r2SCAN+rVV10 on rescaled rev-vdW-DF2 geometries gives an interstitial H atom beneath the Ru(10-11) surface (1.5 hydrogen atoms per nm², in the most stable of the sites lying up to 2.15 Å under the surface) (remark: the same calculation in rev-vdW-DF2 missed its lab check on pure metals) an absorption energy (H taken from gaseous ½ H2, negative if exothermic) of 0.40 eV and an energy relative to H on the surface of 1.12 eV. r2SCAN+rVV10 on rescaled rev-vdW-DF2 geometries predicts that subsurface interstitial H under the Rh(100) surface (1.7 H atoms/nm², most stable site 2.15 to 4.3 Å deep) has an absorption energy (H taken from gaseous ½ H2, negative if exothermic) of 0.24 eV. rev-vdW-DF2 predicts that an interstitial H atom beneath the Ti(0001) surface (1.9 hydrogen atoms per nm², in the most stable of the sites lying up to 2.15 Å under the surface) (remark: this method missed its lab check on pure metals; magnetic, but relaxed without spin) has an absorption energy (H taken from gaseous ½ H2, negative if exothermic) of -0.46 eV and an energy relative to H on the surface of 0.62 eV. rev-vdW-DF2 predicts that subsurface interstitial P under the N-terminated ε-TaN(10-11) surface (1.2 P atoms/nm², most stable site 2.15 to 4.3 Å deep) (remark: this method missed its lab check on pure metals; a host atom moved far off its site) has an absorption energy (P taken from gaseous PH3 minus 3/2 H2, negative if exothermic) of 6.14 eV and an energy relative to P on the surface of 8.24 eV. r2SCAN+rVV10 on rescaled rev-vdW-DF2 geometries predicts that an interstitial C atom beneath the Mo(111) surface (1.9 carbon atoms per nm², in the most stable of the sites lying up to 2.15 Å under the surface) (remark: the same calculation in rev-vdW-DF2 missed its lab check on pure metals) has an absorption energy (C taken from gaseous CH4 minus 2 H2, negative if exothermic) of 2.29 eV and an energy relative to C on the surface of 0.96 eV. BEEF-vdW on rescaled rev-vdW-DF2 geometries predicts that P in a subsurface interstitial site below the mixed Si–Ti terminated (131) face of C54-phase TiSi2 (axes a < b < c, 1.4 P atoms/nm², most stable site at most 2.15 Å below the surface) (remark: the same calculation in rev-vdW-DF2 missed its lab check on pure metals; a host atom moved far off its site; metastable, as a structure with a displaced host atom lies over 1 eV lower) has an absorption energy (P taken from gaseous PH3 minus 3/2 H2, negative if exothermic) of 2.16 eV and an energy relative to P on the surface of 3.86 eV. BEEF-vdW on rescaled rev-vdW-DF2 geometries predicts that interstitial Cl in the subsurface of Al-terminated θ-CuAl2(001) (1.4 Cl nm⁻², minimum-energy site for 2.15 Å ≤ depth ≤ 5 Å) (remark: the same calculation in rev-vdW-DF2 missed its lab check on pure metals; metastable, as a structure with a displaced host atom lies lower) has an absorption energy (Cl taken from gaseous HCl minus ½ H2, negative if exothermic) of 2.41 eV and an energy relative to Cl on the surface of 3.97 eV. r2SCAN+rVV10 on rescaled rev-vdW-DF2 geometries gives subsurface interstitial C under the W(100) surface (1.2 C atoms/nm², most stable site up to 2.15 Å deep) (remark: the same calculation in rev-vdW-DF2 missed its lab check on pure metals) an absorption energy (C taken from gaseous CH4 minus 2 H2, negative if exothermic) of 1.95 eV and an energy relative to C on the surface of 2.05 eV. rev-vdW-DF2 predicts that interstitial C in the subsurface of Si-terminated ZrSi2(021) (lattice axes ordered c < a < b, 1.6 C/nm², most favourable site in the 2.58–5.16 Å subsurface region) (remark: this method missed its lab check on pure metals) has an absorption energy (C taken from gaseous CH4 minus 2 H2, negative if exothermic) of 3.48 eV and an energy relative to C on the surface of 2.05 eV. BEEF-vdW on rescaled rev-vdW-DF2 geometries gives interstitial F in the subsurface of Al-terminated Al3Ti(110) (1.4 F nm⁻², minimum-energy site for 2.15 Å ≤ depth ≤ 5 Å) (remark: the same calculation in rev-vdW-DF2 missed its lab check on pure metals) an absorption energy (F taken from gaseous HF minus ½ H2, negative if exothermic) of 0.93 eV and an energy relative to F on the surface of 2.45 eV. rev-vdW-DF2 predicts that subsurface S_i in WSi2(112) (tetragonal, Si termination) (1.2 S nm⁻², minimum-energy site for 2.15 Å ≤ depth ≤ 4.3 Å) (remark: this method missed its lab check on pure metals; metastable, as a structure with a displaced host atom lies over 1 eV lower) has an absorption energy (S taken from gaseous H2S minus H2, negative if exothermic) of 5.29 eV and an energy relative to S on the surface of 6.67 eV. BEEF-vdW on rescaled rev-vdW-DF2 geometries gives interstitial B in the subsurface of Al-terminated NiAl(100) (1.5 B nm⁻², minimum-energy site for 2.15 Å ≤ depth ≤ 4.3 Å) (remark: the same calculation in rev-vdW-DF2 missed its lab check on pure metals; the clean slab may be magnetic; run without spin, though it may be magnetic) an absorption energy (B taken from gaseous BH3 minus 3/2 H2, negative if exothermic) of 1.58 eV. rev-vdW-DF2 gives subsurface interstitial B under the Mo/Si-terminated tetragonal MoSi2(110) surface (1.9 B atoms/nm², most stable site up to 2.15 Å deep) (remark: this method missed its lab check on pure metals; metastable, as a structure with a displaced host atom lies lower) an absorption energy (B taken from gaseous BH3 minus 3/2 H2, negative if exothermic) of -0.37 eV and an energy relative to B on the surface of -0.02 eV. RPBE on rescaled rev-vdW-DF2 geometries gives Al-terminated γ-TiAl(110) slab with Cl in a subsurface interstitial position (indices of the four-atom cell, 1.5 Cl atoms/nm², most stable site 2.15 to 5 Å deep) (remark: the same calculation in rev-vdW-DF2 missed its lab check on pure metals; metastable, as a structure with a displaced host atom lies lower) an absorption energy (Cl taken from gaseous HCl minus ½ H2, negative if exothermic) of 3.51 eV and an energy relative to Cl on the surface of 4.56 eV. r2SCAN+rVV10 on rescaled rev-vdW-DF2 geometries gives an interstitial S atom beneath the Nb(110) surface (1.6 sulfur atoms per nm², in the most stable of the sites lying up to 2.15 Å under the surface) (remark: the same calculation in rev-vdW-DF2 missed its lab check on pure metals; a host atom moved far off its site) an absorption energy (S taken from gaseous H2S minus H2, negative if exothermic) of -1.10 eV and an energy relative to S on the surface of 2.45 eV. BEEF-vdW on rescaled rev-vdW-DF2 geometries gives O at a subsurface interstitial site of the Al/Ru-terminated RuAl(110) surface (1.3 oxygen atoms per nm², in the most stable of the sites lying up to 2.15 Å under the surface) (remark: the same calculation in rev-vdW-DF2 missed its lab check on pure metals) an absorption energy (O taken from gaseous H2O minus H2, negative if exothermic) of 1.56 eV and an energy relative to O on the surface of 2.20 eV. RPBE on rescaled rev-vdW-DF2 geometries gives subsurface interstitial N under the Ni/Si-terminated NiSi(010) surface (axes b < a < c, 1.7 N atoms/nm², most stable site 2.15 to 4.3 Å deep) (remark: the same calculation in rev-vdW-DF2 missed its lab check on pure metals; run without spin, though it may be magnetic) an absorption energy (N taken from gaseous NH3 minus 3/2 H2, negative if exothermic) of 2.88 eV and an energy relative to N on the surface of 2.67 eV. r2SCAN+rVV10 on rescaled rev-vdW-DF2 geometries predicts that F at a subsurface interstitial site of the Co/Si-terminated CoSi(100) surface (1.3 F nm⁻², minimum-energy site for 2.15 Å ≤ depth ≤ 4.3 Å) (remark: the same calculation in rev-vdW-DF2 missed its lab check on pure metals; the slab may have a lower magnetic state; the clean slab may be magnetic) has an absorption energy (F taken from gaseous HF minus ½ H2, negative if exothermic) of 4.85 eV. r2SCAN+rVV10 on rescaled rev-vdW-DF2 geometries predicts that an interstitial H atom beneath the Ir(111) surface (1.7 H nm⁻², minimum-energy site for 2.15 Å ≤ depth ≤ 4.3 Å) has an absorption energy (H taken from gaseous ½ H2, negative if exothermic) of 1.03 eV.